First-principles data

Task: estimate the r²SCAN result for Sc2Rh3In intermetallic (P-3m1, no. 164).
Answer: reflectance at 450 nm 38 %, reflectance at 550 nm 44 %, reflectance at 633 nm 53 % and reflectance at 650 nm 55 %

Q: What does r²SCAN give for Pd4Zn5Al intermetallic (C2/m, no. 12)?
A: The reflectance at 450 nm is 39 %, the reflectance at 550 nm is 65 %, the reflectance at 633 nm is 85 % and the reflectance at 650 nm is 87 %.

Q: What does r²SCAN give for ScTiCu4Ga2 intermetallic (P4/mmm, no. 123)?
A: The reflectance at 450 nm is 43 %, the reflectance at 550 nm is 38 %, the reflectance at 633 nm is 45 % and the reflectance at 650 nm is 47 %.

Task: estimate the r²SCAN result for HfPdAs (hafnium palladium arsenide) (P-62m, no. 189).
Answer: reflectance at 450 nm 43 %, reflectance at 550 nm 44 %, reflectance at 633 nm 45 % and reflectance at 650 nm 45 %

Task: estimate the r²SCAN result for ZrFe4Ni intermetallic (F-43m, no. 216).
Answer: reflectance at 450 nm 54 %, reflectance at 550 nm 60 %, reflectance at 633 nm 66 % and reflectance at 650 nm 66 %

Task: estimate the r²SCAN result for W2Pd3Pt (Pmm2).
Answer: reflectance at 450 nm 57 %, reflectance at 550 nm 56 %, reflectance at 633 nm 57 % and reflectance at 650 nm 57 %

Task: estimate the r²SCAN result for Rb2LaNb2O7 (rubidium lanthanum niobium oxide) (Cmcm, no. 63).
Answer: reflectance at 450 nm 11 %, reflectance at 550 nm 8 %, reflectance at 633 nm 6 % and reflectance at 650 nm 6 %

Q: What does r²SCAN give for Ti3Ir2Sn3 (P-62m)?
A: The reflectance at 450 nm is 50 %, the reflectance at 550 nm is 56 %, the reflectance at 633 nm is 57 % and the reflectance at 650 nm is 58 %.

Task: estimate the r²SCAN result for Ba2Rh2Si (barium rhodium silicide) (C2/c, no. 15).
Answer: reflectance at 450 nm 50 %, reflectance at 550 nm 48 %, reflectance at 633 nm 47 % and reflectance at 650 nm 48 %

Task: estimate the r²SCAN result for Fe3Co5 intermetallic (R-3m, no. 166).
Answer: reflectance at 450 nm 49 %, reflectance at 550 nm 49 %, reflectance at 633 nm 54 % and reflectance at 650 nm 55 %

Task: estimate the r²SCAN result for ThRhAl intermetallic (P-62m, no. 189).
Answer: reflectance at 450 nm 49 %, reflectance at 550 nm 50 %, reflectance at 633 nm 56 % and reflectance at 650 nm 57 %

Q: What does r²SCAN give for La3Pt3Si7 (Amm2)?
A: The reflectance at 450 nm is 49 %, the reflectance at 550 nm is 52 %, the reflectance at 633 nm is 52 % and the reflectance at 650 nm is 52 %.

Task: estimate the r²SCAN result for SrAgGa2Sn intermetallic (Imm2, no. 44).
Answer: reflectance at 450 nm 56 %, reflectance at 550 nm 60 %, reflectance at 633 nm 56 % and reflectance at 650 nm 55 %

Q: What does r²SCAN give for Pt2Zn3In2 intermetallic (P63/mmc, no. 194)?
A: The reflectance at 450 nm is 38 %, the reflectance at 550 nm is 65 %, the reflectance at 633 nm is 73 % and the reflectance at 650 nm is 76 %.

Task: estimate the r²SCAN result for La3Pd12Ga intermetallic (P4/mmm, no. 123).
Answer: reflectance at 450 nm 48 %, reflectance at 550 nm 51 %, reflectance at 633 nm 49 % and reflectance at 650 nm 49 %

Task: estimate the r²SCAN result for Ti4RuRh3 intermetallic (P4/mmm, no. 123).
Answer: reflectance at 450 nm 50 %, reflectance at 550 nm 47 %, reflectance at 633 nm 46 % and reflectance at 650 nm 46 %